At the r²SCAN level, Ti replacing Si (Ti_Si) in PtSi (Pnma, orthorhombic) (remark: not checked against measurements; the crystal distorts easily, so it may depend on the cell) shows a defect formation energy relative to the lowest-energy Ti site at the Pt-rich limit where a native defect becomes spontaneous of 0.56 eV, a defect formation energy relative to the lowest-energy Ti site at the Si-rich limit where a native defect becomes spontaneous of 1.67 eV and a formation energy relative to the most stable Ti site, at the midpoint of the chemical potential range of 1.11 eV.